Within SevenNet-0+D3(BJ) (machine-learned potential), Cs3CrO8 (I-42m) is found to have an elastic constant C44 of 7.81 GPa, a Poisson's ratio (Hill average) of 0.352, a longitudinal speed of sound in a polycrystal of 2.887 km/s, a transverse speed of sound in a polycrystal of 1.379 km/s and an elastic Debye temperature of 176.3 K.
Within HSE06+D3, Te2O2SeS (Pm) is found to have a longest distance from S to its first shell of neighbours of 2.487 Å.
Within LDA, NiMn2TiO6 (R3) is found to have a magnetic moment of 0.37 μB/atom.
CdHg2S2Se (Cmc2_1) (at 3 GPa) was studied in GGA-PBEsol, where its volume equals 25.2 Å³/atom.